First-principles data

formula  space group  case  observed  functional  remark  result
tetragonal Ta3Mo5  P-4m2  -  -  PET-OMAD-S (machine-learned potential)  -  shear modulus (Hill average) 76.16 GPa; Young's modulus (Hill average) 205.9 GPa; elastic constant C11 328.1 GPa; elastic constant C12 204.6 GPa; elastic constant C13 164.0 GPa; elastic constant C33 366.9 GPa
trigonal LuZrPd2Sb2  P-3m1  -  -  LDA  -  formation energy -0.83 eV/atom
orthorhombic Mg2HgZnTe4  Pmm2  -  -  r2SCAN+D3(BJ)  -  mean electronic relative permittivity 7.057; long-wavelength refractive index (mean over directions) 2.656
tetragonal BaInAu2Zn  I-4m2  -  -  MACE-MPA-0 (machine-learned potential)  -  lowest optical phonon at the zone centre (negative if imaginary) 48.24 cm⁻¹
tetragonal LiCdPO4  I-4  -  -  PBEsol  -  static dielectric constant 6.4
orthorhombic TiTaNbAl9  Fmm2  -  -  r²SCAN  -  volume 15.7 Å³/atom
rhombohedral BiFeO3  R3c  uniaxially strained by -1.5% along [0001]  unstrained BiFeO3 (R3c): ordered moment 3.8 μB (for Fe, approximate)  HSE06  -  calculated smallest direct gap 3.478 eV; largest spin moment on one atom 4.064 μB
orthorhombic TaNb3AsP3  Pmm2  -  -  r²SCAN  -  volume 16.3 Å³/atom
orthorhombic Mg3V2O8  Cmce  -1% (001) biaxial strain  unstrained Mg3V2O8 (Cmce): static permittivity 9.4 (ceramic, microwave frequency)  PBEsol  -  static dielectric constant 9.2
NbV2  I41/amd  -  -  PET-OMat-S (machine-learned potential)  -  volume 15.3 Å³/atom
triclinic Ti2S4Br3Cl  P1  -  -  LDA  -  volume 21.6 Å³/atom
KYSTe  R3m  -  -  PET-MAD-S 1.6 (machine-learned potential)  -  lowest optical phonon at the zone centre (negative if imaginary) 100.6 cm⁻¹
monoclinic In4Al3P6Bi  Cm  -  -  PBEsol  -  elastic Debye temperature 311.5 K
Hf2GaN  R3m  at 5 GPa  -  PBEsol  -  calculated band gap 0.00 eV
orthorhombic AgMgCuS2  Pccm  1.5 GPa  -  PBEsol  without LO-TO splitting  highest zone-center phonon 387 cm-1
cubic LiYAuIn  F-43m  with the lattice vectors of LiYAuAl  -  HSE06  -  calculated band gap 0.38 eV
orthorhombic CaYC4  Cmmm  uniaxially strained by +3% along [001]  -  PBEsol  -  volume 14.4 Å³/atom
orthorhombic Na2MgZnSbAs  Pmm2  -  -  r²SCAN  -  highest zone-centre vibration of the computed cell 271.4 cm⁻¹
MoSiGe  P3212  -  -  HSE06  -  formation energy -0.29 eV/atom
trigonal Fe7Al2  P-3m1  +2.4% (0001) biaxial strain  -  HSE12s  -  calculated band gap 0.00 eV
orthorhombic HfV5  Cmmm  -  -  PET-OMat-S (machine-learned potential)  -  lowest optical phonon at the zone centre (negative if imaginary) 85.62 cm⁻¹
orthorhombic Cu2ZnSiS2Te2  Fmm2  -  -  TASK  -  hole mass (harmonic mean over directions) 0.482 m_e
tetragonal MoMn2Pt  P4/mmm  -  -  PBEsol+SOC  doubtful  density of states within about 0.2 eV of the Fermi level 0.838 states/eV per atom; largest spin moment on one atom 1.215 μB; largest orbital moment on one atom, in size 0.011 μB
tetragonal CrAsSiO  P4/nmm  -  -  PBEsol  doubtful  density of states within about 0.2 eV of the Fermi level 0.277 states/eV per atom
rhombohedral BaPdLiIn  R3m  -  -  r2SCAN+SOC  -  formation energy -0.50 eV/atom
VGaRu2  P4/mmm  -  -  SevenNet-l3i5 (machine-learned potential)  -  volume 13.8 Å³/atom
tetragonal TiTaWAl  P4mm  -  -  TM  -  calculated band gap 0.00 eV
tetragonal ScAgO  P4/nmm  -  -  r²SCAN  -  density of states within about 0.2 eV of the Fermi level 0.211 states/eV per atom; shear modulus (Hill average) 31.92 GPa; Young's modulus (Hill average) 85.16 GPa; elastic constant C11 139.2 GPa; elastic constant C12 86.80 GPa; elastic constant C13 56.65 GPa
PbSnSSe  P2/m  +0.8% biaxial strain in the (010) plane  -  r²SCAN  -  lowest optical phonon at the zone centre (negative if imaginary) -93.61 cm⁻¹
rhombohedral ZnHg4Te5  R3m  -  -  r²SCAN  -  density 7.335 g/cm³; mean distance to the nearest neighbour 2.785 Å; lattice constant a 4.583 Å; lattice constant c 56.23 Å; mean distance from the Zn site to its 4 nearest neighbours 2.724 Å
monoclinic NaLiAu2Pb2Te4  P2  -  -  DD-r2SCANH  -  calculated band gap 1.60 eV
cubic Ba2AlBiO6  Fm-3m  -  -  MACE-MPA-0+D3(BJ) (machine-learned potential)  -  longitudinal speed of sound in a polycrystal 5.620 km/s; transverse speed of sound in a polycrystal 3.217 km/s; elastic Debye temperature 443.8 K